Calculated properties

LDA run on SnSSe (space group P3m1), ordered P3m1 structure with 20% unlike-atom pairs (remark: doubtful: it includes the strain energy of another functional's geometry) finished: energy relative to the P3m1 order with 40% unlike pairs = 0.077 meV/atom